Crystal	Case	Method	Remark	Energy change from the bare film (per O replaced by 2 F, taking up HF and giving off H2O, negative if favorable) [eV]
unsupported (001) nanosheet comprising 6 cationic layers of antipolar Pbca-ZrO2	each surface loses 2 O per 53 Å² cell and gains 2 F per O lost, hkl referred to a 10.1 × 5.3 × 5.1 Å cell	r2SCAN on r2SCAN+rVV10 geometries	not checked against measurements; the bare film is only metastable	-3.072